| Formula | Symmetry | Case | Method | Remark | Isotropic hyperfine coupling constant of ⁶⁷Zn [MHz] | Axial hyperfine parameter b(⁶⁷Zn) (where A∥ = a + 2b) [MHz] |
|---|---|---|---|---|---|---|
| wurtzite ZnO | P63mc | Pd on Zn's site, charge -1, spin 1/2, about Cs symmetry, nucleus: Zn with 4 O at 1.97 to 1.98 Å, 5.05 Å from the atom with the most spin | r²SCAN on HSE06 geometries | the isotropic part lacks core polarization | 4.16 | 0.34 |